{"compound": "a-In-Ga-O (cation ratio In:Ga = 3:1)", "system": "O atom (bonded to 1 In and 2 Ga at 1.81 to 2.13 Å), non-defective cell, melt-quench realization 8", "method": "r²SCAN with semicore states", "remark": "such values missed their lab check; a learned potential made the glass", "¹⁷O quadrupole coupling C_Q (eQV_zz/h) [MHz]": 6.12}
{"compound": "a-In-Zn-O (cation ratio In:Zn = 2:1)", "system": "O atom (bonded to 3 In; 2.98 Å from the defect) at interstitial H (charge -1; as H on metal; nearest metals Zn at 1.7 Å, In at 2.0 Å, Zn at 2.5 Å, In at 3.1 Å and In at 3.3 Å)", "method": "HSE06 on r²SCAN geometries", "remark": "such values missed their lab check; a learned potential made the glass; usually not the lowest form at this charge; includes a lasting rearrangement of the glass", "¹⁷O quadrupole coupling C_Q (eQV_zz/h) [MHz]": 3.90}
{"compound": "amorphous Ga-Zn oxide (Ga:Zn = 2:1)", "system": "O atom (bonded to 2 Ga and 1 Zn; 2.56 Å from the defect) at an O vacancy with one H 2.8 Å away (charge -1; as H on metal; the missing O was bonded to 2 Ga and 1 Zn; the metals nearest to the vacant site are Ga at 1.5 Å, Ga at 1.5 Å, Zn at 2.6 Å, Ga at 3.5 Å and Zn at 3.5 Å)", "method": "r2SCAN", "remark": "such values missed their lab check; a learned potential made the glass; metals trap two of the electrons", "¹⁷O quadrupole coupling C_Q (eQV_zz/h) [MHz]": 5.03, "electric-field-gradient (EFG) asymmetry η": 0.17}
{"compound": "a-In-Zn-O (cation ratio In:Zn = 1:5)", "system": "O atom (of a hydroxyl; neighbours Zn at 2.03 Å (which has 4 O), Zn at 2.04 Å (4 O), In at 2.42 Å (6 O); H at 1.001 Å; 1.0 Å from the defect) at interstitial H (charge -1; as a hydroxyl; nearest metals Zn at 2.4 Å, Zn at 2.4 Å, In at 2.6 Å, Zn at 2.7 Å and In at 2.9 Å)", "method": "r2SCAN", "remark": "such values missed their lab check; a learned potential made the glass; it may ionize in a larger cell; metals trap two of the electrons, and in HSE06 such forms are almost never as stable as charge +1", "¹⁷O quadrupole coupling C_Q (eQV_zz/h) [MHz]": -3.54, "electric-field-gradient (EFG) asymmetry η": 0.42}
{"compound": "a-In-Ga-O (cation ratio In:Ga = 1:5)", "system": "O atom (bonded to 3 Ga; 2.37 Å from the defect) at an O vacancy (charge +2; the missing O was bonded to 3 Ga; nearest metals Ga at 1.8 Å, Ga at 2.0 Å, Ga at 2.3 Å, Ga at 2.5 Å and Ga at 3.2 Å)", "method": "LAK on r²SCAN geometries", "remark": "such values missed their lab check; a learned potential made the glass; includes a lasting rearrangement of the glass", "¹⁷O quadrupole coupling C_Q (eQV_zz/h) [MHz]": 4.47}
{"compound": "amorphous In-Ga oxide (In:Ga = 2:1)", "system": "O atom (bonded to 4 In; 2.59 Å from the defect) at an O vacancy holding two H (charge 0; as two H on metals; the missing O was bonded to 4 In; nearest metals In at 2.2 Å, In at 2.2 Å, In at 2.3 Å, In at 2.4 Å and Ga at 3.7 Å)", "method": "r2SCAN", "remark": "such values missed their lab check; a learned potential made the glass", "¹⁷O quadrupole coupling C_Q (eQV_zz/h) [MHz]": 2.24, "electric-field-gradient (EFG) asymmetry η": 0.85}
{"compound": "amorphous In-Ga oxide (In:Ga = 1:2)", "system": "O atom (bonded to 3 Ga; 3.44 Å from the defect) at an O vacancy (charge 0; the missing O was bonded to 1 In and 2 Ga; nearest metals In at 1.7 Å, Ga at 1.8 Å, Ga at 2.8 Å, Ga at 3.1 Å and In at 3.3 Å)", "method": "r2SCAN", "remark": "such values missed their lab check; a learned potential made the glass; includes a lasting rearrangement of the glass", "¹⁷O quadrupole coupling C_Q (eQV_zz/h) [MHz]": 6.05, "electric-field-gradient (EFG) asymmetry η": 0.17}
{"compound": "non-crystalline In–Ga–Zn oxide with [In]:[Ga]:[Zn] = 1:4:1", "system": "O atom (bonded to 2 In and 1 Zn; 3.38 Å from the defect) at interstitial H (charge -1; as H on metal; nearest metals Ga at 1.7 Å, Zn at 1.9 Å, Zn at 2.6 Å, Ga at 3.1 Å and Ga at 3.3 Å)", "method": "HSE06 on r²SCAN geometries", "remark": "such values missed their lab check; a learned potential made the glass; usually not the lowest form at this charge", "¹⁷O quadrupole coupling C_Q (eQV_zz/h) [MHz]": 5.94}
{"compound": "a-In-Zn-O (cation ratio In:Zn = 1:3)", "system": "O atom (bonded to 1 In and 3 Zn; 2.69 Å from the defect) at an O vacancy holding one H (charge -1; as H on metal; the missing O was bonded to 2 In and 2 Zn; nearest metals Zn at 2.1 Å, In at 2.2 Å, In at 2.3 Å, Zn at 2.8 Å and Zn at 3.0 Å)", "method": "HSE06 on r²SCAN geometries", "remark": "such values missed their lab check; a learned potential made the glass; it may ionize in a larger cell; metals trap two of the electrons, and in HSE06 such forms are almost never as stable as charge +1", "¹⁷O quadrupole coupling C_Q (eQV_zz/h) [MHz]": -1.49}
{"compound": "amorphous InGaZnO4", "system": "O atom (bonded to 2 In and 1 Zn; 2.95 Å from the defect) at an O vacancy with one H 2.3 Å away (charge +1; as H on metal; the missing O was bonded to 1 In, 1 Ga and 2 Zn; the metals nearest to the vacant site are Ga at 2.0 Å, Zn at 2.2 Å, Zn at 2.4 Å, In at 3.0 Å and Ga at 3.1 Å)", "method": "LAK on r²SCAN geometries", "remark": "such values missed their lab check; a learned potential made the glass", "¹⁷O quadrupole coupling C_Q (eQV_zz/h) [MHz]": 4.77}
{"compound": "non-crystalline In–Ga–Zn oxide with [In]:[Ga]:[Zn] = 4:1:1", "system": "O atom (bonded to 2 Ga and 1 Zn; 3.42 Å from the defect) at an O vacancy holding one H (charge +1; as H on metal; the missing O was bonded to 2 In, 1 Ga and 1 Zn; nearest metals Ga at 1.6 Å, Zn at 2.1 Å, In at 2.4 Å, In at 2.5 Å and Ga at 3.2 Å)", "method": "LAK on r²SCAN geometries", "remark": "such values missed their lab check; a learned potential made the glass", "¹⁷O quadrupole coupling C_Q (eQV_zz/h) [MHz]": 4.84}
{"compound": "amorphous In-Ga-Zn oxide (In:Ga:Zn = 3:2:1)", "system": "O atom (bonded to 3 In and 1 Zn; 3.91 Å from the defect) at an O vacancy holding two H (charge +2; as one H on metal and a hydroxyl; the missing O was bonded to 3 In and 1 Ga; nearest metals In at 2.1 Å, In at 2.2 Å, Ga at 2.4 Å, In at 2.4 Å and Ga at 3.7 Å)", "method": "HSE06 on r²SCAN geometries", "remark": "such values missed their lab check; a learned potential made the glass", "¹⁷O quadrupole coupling C_Q (eQV_zz/h) [MHz]": 2.94}
{"compound": "amorphous In-Zn oxide (In:Zn = 1:2)", "system": "O atom (bonded to 1 In and 3 Zn; 2.49 Å from the defect) at interstitial H (charge -1; as a hydroxyl; nearest metals Zn at 2.4 Å, Zn at 2.4 Å, Zn at 2.4 Å, Zn at 2.4 Å and In at 2.5 Å)", "method": "r2SCAN", "remark": "such values missed their lab check; a learned potential made the glass; it may ionize in a larger cell; metals trap two of the electrons, and in HSE06 such forms are almost never as stable as charge +1", "¹⁷O quadrupole coupling C_Q (eQV_zz/h) [MHz]": -2.05, "electric-field-gradient (EFG) asymmetry η": 0.77}
{"compound": "amorphous In-Ga-Zn oxide (In:Ga:Zn = 2:3:1)", "system": "O atom (bonded to 3 In and 1 Ga at 1.89 to 2.23 Å), defect-free, quenched sample 3", "method": "LAK on r²SCAN geometries", "remark": "such values missed their lab check; a learned potential made the glass", "¹⁷O quadrupole coupling C_Q (eQV_zz/h) [MHz]": -2.42}
{"compound": "amorphous Ga-Zn oxide (Ga:Zn = 1:5)", "system": "O atom (bonded to 1 Ga and 3 Zn; 3.51 Å from the defect) at an O vacancy holding two H (charge 0; as two H on metals; the missing O was bonded to 1 Ga and 3 Zn; nearest metals Ga at 1.6 Å, Zn at 2.1 Å, Zn at 2.2 Å, Zn at 3.0 Å and Zn at 3.5 Å)", "method": "LAK on r²SCAN geometries", "remark": "such values missed their lab check; a learned potential made the glass; includes a lasting rearrangement of the glass", "¹⁷O quadrupole coupling C_Q (eQV_zz/h) [MHz]": 2.04}
{"compound": "non-crystalline In–Ga–Zn oxide with [In]:[Ga]:[Zn] = 2:1:3", "system": "O atom (bonded to 1 In and 3 Zn; 3.33 Å from the defect) at an O vacancy (charge 0; the missing O was bonded to 1 In, 1 Ga and 2 Zn; nearest metals Zn at 1.6 Å, Zn at 1.6 Å, In at 2.0 Å, Ga at 2.3 Å and Zn at 3.3 Å)", "method": "HSE06 on r²SCAN geometries", "remark": "such values missed their lab check; a learned potential made the glass", "¹⁷O quadrupole coupling C_Q (eQV_zz/h) [MHz]": 3.01}
{"compound": "non-crystalline In–Ga–Zn oxide with [In]:[Ga]:[Zn] = 3:1:1", "system": "O atom (bonded to 2 In and 1 Ga; 2.66 Å from the defect) at an O vacancy (charge 0; the missing O was bonded to 2 In, 1 Ga and 1 Zn; nearest metals Ga at 1.4 Å, In at 2.0 Å, In at 2.2 Å, Zn at 2.6 Å and Ga at 3.2 Å)", "method": "HSE06 on r²SCAN geometries", "remark": "such values missed their lab check; a learned potential made the glass; it may ionize in a larger cell", "¹⁷O quadrupole coupling C_Q (eQV_zz/h) [MHz]": 5.64}
{"compound": "a-Ga-Zn-O (cation ratio Ga:Zn = 1:1)", "system": "O atom (bonded to 1 Ga and 2 Zn; 3.35 Å from the defect) at interstitial H (charge -1; as H on metal; nearest metals Zn at 1.6 Å, Zn at 2.0 Å, Zn at 3.2 Å, Ga at 3.2 Å and Zn at 3.5 Å)", "method": "HSE06 on r²SCAN geometries", "remark": "such values missed their lab check; a learned potential made the glass; usually not the lowest form at this charge; the sign means little, as η is near 1", "¹⁷O quadrupole coupling C_Q (eQV_zz/h) [MHz]": -3.16}
{"compound": "non-crystalline In–Ga–Zn oxide with [In]:[Ga]:[Zn] = 2:1:2", "system": "O atom (bonded to 2 In and 2 Zn at 2.05 to 2.16 Å), non-defective cell, melt-quench realization 7", "method": "LAK on r²SCAN geometries", "remark": "such values missed their lab check; a learned potential made the glass; the sign means little, as η is near 1", "¹⁷O quadrupole coupling C_Q (eQV_zz/h) [MHz]": -2.24}
{"compound": "a-Ga-Zn-O (cation ratio Ga:Zn = 1:2)", "system": "O atom (neighbours Zn at 1.88 Å (which has 4 O), Zn at 1.98 Å (2 O), Zn at 2.01 Å (4 O), Zn at 2.12 Å (4 O); 3.12 Å from the defect) at an O vacancy with one H 2.6 Å away (charge -1; as H on metal; the missing O was bonded to 4 Zn; the metals nearest to the vacant site are Zn at 1.5 Å, Zn at 1.6 Å, Zn at 1.8 Å, Zn at 2.1 Å and Zn at 3.5 Å)", "method": "r2SCAN", "remark": "such values missed their lab check; a learned potential made the glass; metals trap two of the electrons, and in HSE06 such forms are almost never as stable as charge +1; the sign means little, as η is near 1", "¹⁷O quadrupole coupling C_Q (eQV_zz/h) [MHz]": 1.25, "electric-field-gradient (EFG) asymmetry η": 0.89}
{"compound": "amorphous In-Ga-Zn oxide (In:Ga:Zn = 1:3:6)", "system": "O atom (bonded to 1 In, 1 Ga and 1 Zn; 2.68 Å from the defect) at an O vacancy (charge +2; the missing O was bonded to 1 Ga and 3 Zn; nearest metals Zn at 2.0 Å, Zn at 2.5 Å, Zn at 2.8 Å, Zn at 2.8 Å and Ga at 3.0 Å)", "method": "HSE06 on r²SCAN geometries", "remark": "such values missed their lab check; a learned potential made the glass; includes a lasting rearrangement of the glass", "¹⁷O quadrupole coupling C_Q (eQV_zz/h) [MHz]": 6.49}
{"compound": "amorphous In-Zn oxide (In:Zn = 5:1)", "system": "O atom (bonded to 3 In; 3.91 Å from the defect) at interstitial H (charge -1; as a hydroxyl; nearest metals In at 2.7 Å, In at 2.7 Å, In at 2.9 Å, In at 3.3 Å and In at 3.3 Å)", "method": "r2SCAN", "remark": "such values missed their lab check; a learned potential made the glass; metals trap two of the electrons, and in HSE06 such forms are almost never as stable as charge +1; includes a lasting rearrangement of the glass", "¹⁷O quadrupole coupling C_Q (eQV_zz/h) [MHz]": 5.08, "electric-field-gradient (EFG) asymmetry η": 0.35}
{"compound": "amorphous Ga2O3", "system": "O atom (bonded to 3 Ga; 3.62 Å from the defect) at an O vacancy (charge +2; the missing O was bonded to 3 Ga; nearest metals Ga at 1.4 Å, Ga at 2.0 Å, Ga at 2.3 Å, Ga at 2.7 Å and Ga at 3.3 Å)", "method": "r2SCAN", "remark": "such values missed their lab check; a learned potential made the glass", "¹⁷O quadrupole coupling C_Q (eQV_zz/h) [MHz]": 4.44, "electric-field-gradient (EFG) asymmetry η": 0.20}
{"compound": "non-crystalline In–Ga–Zn oxide with [In]:[Ga]:[Zn] = 1:1:4", "system": "O atom (bonded to 1 In and 3 Zn; 3.90 Å from the defect) at an O vacancy with one H 3.6 Å away (charge -1; as H on metal; the missing O was bonded to 2 In and 2 Zn; the metals nearest to the vacant site are In at 1.8 Å, In at 2.1 Å, Zn at 2.3 Å, Zn at 2.4 Å and In at 3.5 Å)", "method": "LAK on r²SCAN geometries", "remark": "such values missed their lab check; a learned potential made the glass; it may ionize in a larger cell; metals trap two of the electrons, and in HSE06 such forms are almost never as stable as charge +1", "¹⁷O quadrupole coupling C_Q (eQV_zz/h) [MHz]": 2.15}